LDA predicts that the (100) surface of BeHgS2 in Pmn21 (3.7 Å film) has an electron affinity of 3.9 eV. r2SCAN predicts that the (11-20) surface of PbSnO3 in R-3c (5.8 Å film) has an electron affinity of 1.6 eV. vdW-DF3-opt1 predicts that Cu1 S1 Sc1 Se1(100) surface in C2/m (thickness t = 6.2 Å) has an electron affinity of 4.1 eV. LDA predicts that the (110) surface of Mg2ZnN2 in I4/mmm (8.8 Å film) (remark: doubtful: the cell isn't fully relaxed) has an electron affinity of 3.6 eV. HSE06+D3 predicts that a sheet of YHBrI in P63mc (2 layers) (remark: doubtful) has an electron affinity of 2.3 eV. LDA gives S2 Y1(001) surface in P2_1/c (thickness t = 11.6 Å) an electron affinity of 4.2 eV. LAK gives the (010) surface of HfSn2GeO8 in Cmmm (10.0 Å film) an electron affinity of 5.5 eV. SCAN+rVV10 predicts that Ba4 Br5 Sb1(110) surface in C2/m (thickness t = 19.0 Å) has an electron affinity of 2.3 eV. LDA gives S3 Sn1 Zr1(010) surface in Pnma (thickness t = 3.7 Å) an electron affinity of 4.4 eV. TM gives the (11-20) surface of LuScO3 in P63/mmc (5.3 Å film) an electron affinity of 2.3 eV. r²SCAN-L predicts that a sheet of Cu2CrSe4 in P-42m (2 layers) has an electron affinity of 4.8 eV. HSE06+D3(BJ) gives a sheet of RuI3 in P-31m (2 layers) (remark: doubtful) an electron affinity of 5.0 eV.